Calculated properties

* Rb2K2CsF5 [C2/m], under uniaxial strain of -3% in the [001] direction: HSE06 calculated E_g 7.7 eV
* Al3AuZr3Si2 [P-62m]: PBEsol ΔE_f -0.7 eV per atom
* GaTlFr2Cl6 [Fm-3m]: PBE0-1/3 V/N 32 Å³/atom
* Ga2LiCsS4 [I-4]: PET-OMAD-S (machine-learned potential) (remark: without LO-TO splitting) highest optical phonon frequency at Γ 354 cm⁻¹
* AlPtCoTi [I-4m2]: r²SCAN cell parameter a 3.929 angstrom, c-axis length 7.028 angstrom, mass density 10.07 g cm⁻³, mean nearest-neighbor separation 2.636 angstrom
* Ca3Ga2P4 [C2/c]: HSE06 V/N 22 Å³/atom
* Al6ZnSr2 [C2/m]: r²SCAN mean distance d_avg of the 17 nearest atoms from the Sr site 3.482 angstrom
* ZrGa2Al3 [P-4m2]: HISS N(E) within ~0.2 eV of E_F 0.231 states/eV per atom
* YCsTe2 [R3m]: HSE06 calculated E_g 2.1 eV
* CrSi2 [Fddd], +3% biaxial strain in the (001) plane, other dimensions held: GAM elastic strain energy 36.10 meV per atom, mean in-plane normal stress in the tension-positive convention 17.43 GPa
* ZnCuPt2 [Pmmm]: HSE06 incompressibility 191 GPa
* LuAcNa2Se4 [P2/m]: HSE06 cell parameter a 7.420 angstrom, b 4.280 angstrom, c-axis length 7.439 angstrom, mass density 5.698 g cm⁻³, mean nearest-neighbor separation 2.948 angstrom, conventional unit-cell parameter β 109.6 deg